Computed values

At the DFT (r2SCAN) level, LiNiF4 in C2/m shows a ρ of 3.90 g/cm^3, a formation energy ΔE<sub>cp</sub> relative to the most competing phases of 3 meV/atom and a cohesive energy E<sub>c</sub> of 4.02 eV/atom.
At the DFT-PBE level, tetragonal La<sub>3</sub>Sn in I4/mmm shows a ρ of 6.91 g/cm^3, a formation energy ΔE<sub>cp</sub> relative to the most competing phases of 39 meV/atom, a cohesive energy E<sub>c</sub> of 4.41 eV/atom and a D(E<sub>F</sub>) of 1.39 per eV per atom.
At the DFT (r2SCAN) level, monoclinic Zn<sub>2</sub>P<sub>2</sub>O<sub>7</sub> (zinc pyrophosphate) in C2/c shows a ρ of 4.15 g/cm^3, a formation energy ΔE<sub>cp</sub> relative to the most competing phases of 6 meV/atom and a cohesive energy E<sub>c</sub> of 4.87 eV/atom. In the lab, Zn2P2O7 (C2/c) shows a density of 4.1 g/cm³ (α, directly measured density).
According to DFT (r2SCAN), tetragonal LaPt<sub>2</sub>Ge<sub>2</sub> in I4/mmm has a ρ of 11.37 g/cm^3, a formation energy ΔE<sub>cp</sub> relative to the most competing phases of 116 meV/atom, a cohesive energy E<sub>c</sub> of 5.53 eV/atom and a D(E<sub>F</sub>) of 0.51 per eV per atom.
At the DFT (r2SCAN) level, monoclinic AcNpO<sub>4</sub> in C2/m shows a ρ of 9.94 g/cm^3, a formation energy ΔE<sub>cp</sub> relative to the most competing phases of 8 meV/atom and a cohesive energy E<sub>c</sub> of 6.76 eV/atom.
According to r2SCAN+rVV10, trigonal Si<sub>2</sub>O<sub>3</sub>Cl<sub>2</sub> in P321 has a ρ of 1.80 g/cm^3, a formation energy ΔE<sub>cp</sub> relative to the most competing phases of 36 meV/atom and a cohesive energy E<sub>c</sub> of 5.44 eV/atom.
According to r2SCAN+rVV10, half-Heusler ZrRhSb has a ρ of 8.48 g/cm^3 and a cohesive energy E<sub>c</sub> of 6.00 eV/atom.
According to DFT (r2SCAN), tetragonal ZrIr<sub>5</sub>AuAl<sub>3</sub> in P4/mmm has a ρ of 15.13 g/cm^3, a formation energy ΔE<sub>cp</sub> relative to the most competing phases of 42 meV/atom, a cohesive energy E<sub>c</sub> of 6.42 eV/atom and a D(E<sub>F</sub>) of 0.24 per eV per atom.
According to DFT (r2SCAN), orthorhombic Pr<sub>3</sub>PtP<sub>2</sub> in Cmcm has a ρ of 7.22 g/cm^3 and a D(E<sub>F</sub>) of 0.377 per eV per atom.
According to DFT (r2SCAN), orthorhombic CeRhGe in Pnma has a ρ of 8.96 g/cm^3, a formation energy ΔE<sub>cp</sub> relative to the most competing phases of 25 meV/atom, a cohesive energy E<sub>c</sub> of 5.38 eV/atom and a D(E<sub>F</sub>) of 0.45 per eV per atom.
According to r2SCAN+rVV10, tetragonal Ba<sub>2</sub>Zn in I4/mmm has a ρ of 4.44 g/cm^3, a cohesive energy E<sub>c</sub> of 2.19 eV/atom and a D(E<sub>F</sub>) of 1.07 per eV per atom.
At the r2SCAN+rVV10 level, orthorhombic Cs<sub>2</sub>TiS<sub>3</sub> in Cmcm shows a ρ of 3.70 g/cm^3, a formation energy ΔE<sub>cp</sub> relative to the most competing phases of -78 meV/atom and a cohesive energy E<sub>c</sub> of 4.28 eV/atom.
At the r2SCAN+rVV10 level, BaAgSb in P4/nmm shows a ρ of 6.59 g/cm^3, a formation energy ΔE<sub>cp</sub> relative to the most competing phases of 91 meV/atom, a cohesive energy E<sub>c</sub> of 3.56 eV/atom and a D(E<sub>F</sub>) of 0.06 per eV per atom.
According to DFT (r2SCAN), orthorhombic LuThAsTe<sub>2</sub> in Cmcm has a ρ of 8.17 g/cm^3, a cohesive energy E<sub>c</sub> of 5.01 eV/atom and a D(E<sub>F</sub>) of 0.025 per eV per atom.
According to r2SCAN+D4, tetragonal Bi<sub>2</sub>ThO<sub>4</sub>Se in P4/mmm has a ρ of 9.61 g/cm^3 and a formation energy ΔE<sub>cp</sub> relative to the most competing phases of 35 meV/atom.
At the DFT (r2SCAN) level, Be2PI in Pna21 shows a ρ of 3.65 g/cm^3, a formation energy ΔE<sub>cp</sub> relative to the most competing phases of 114 meV/atom and a cohesive energy E<sub>c</sub> of 3.40 eV/atom.
According to DFT (r2SCAN), RhB in P-6m2 has a ρ of 9.10 g/cm^3, a formation energy ΔE<sub>cp</sub> relative to the most competing phases of 153 meV/atom, a cohesive energy E<sub>c</sub> of 6.10 eV/atom and a D(E<sub>F</sub>) of 0.35 per eV per atom.
According to DFT (r2SCAN), tetragonal LaNi<sub>2</sub>Sb<sub>2</sub> in P4/nmm has a ρ of 8.20 g/cm^3, a formation energy ΔE<sub>cp</sub> relative to the most competing phases of -26 meV/atom, a cohesive energy E<sub>c</sub> of 4.41 eV/atom and a D(E<sub>F</sub>) of 0.43 per eV per atom.
According to r2SCAN+rVV10, tetragonal Cs<sub>2</sub>PdCl<sub>4</sub> (cesium tetrachloropalladate(II)) in P4/mmm has a ρ of 3.39 g/cm^3, a formation energy ΔE<sub>cp</sub> relative to the most competing phases of 8 meV/atom and a cohesive energy E<sub>c</sub> of 3.30 eV/atom. Measurements on it find a density of 3.39 g/cm³ (tetragonal).
According to DFT (r2SCAN), rhombohedral Gd<sub>2</sub>PtAl<sub>6</sub>Ge<sub>4</sub> in R-3m has a ρ of 6.11 g/cm^3, a formation energy ΔE<sub>cp</sub> relative to the most competing phases of -3 meV/atom, a cohesive energy E<sub>c</sub> of 4.55 eV/atom and a D(E<sub>F</sub>) of 0.21 per eV per atom.
According to DFT (r2SCAN), rutile-type iron(II) fluoride has a ρ of 4.33 g/cm^3, a formation energy ΔE<sub>cp</sub> relative to the most competing phases of -39 meV/atom and a cohesive energy E<sub>c</sub> of 4.51 eV/atom. Experiment gives FeF2 (P42/mnm) a density of 4.28 g/cm³ (rutile) and a cohesive energy of 4.29 eV per atom (heats of formation).
At the DFT (r2SCAN) level, ScOsP in P-62m shows a ρ of 9.86 g/cm^3, a formation energy ΔE<sub>cp</sub> relative to the most competing phases of 38 meV/atom, a cohesive energy E<sub>c</sub> of 6.27 eV/atom and a D(E<sub>F</sub>) of 0.31 per eV per atom.
According to DFT (r2SCAN), monoclinic BaBe<sub>4</sub>O<sub>5</sub> in C2/m has a ρ of 4.51 g/cm^3 and a cohesive energy E<sub>c</sub> of 5.97 eV/atom.
According to DFT (r2SCAN), orthorhombic Ba<sub>2</sub>ScO<sub>2</sub>(BO<sub>3</sub>) in Ima2 has a ρ of 5.41 g/cm^3, a formation energy ΔE<sub>cp</sub> relative to the most competing phases of 39 meV/atom and a cohesive energy E<sub>c</sub> of 6.38 eV/atom.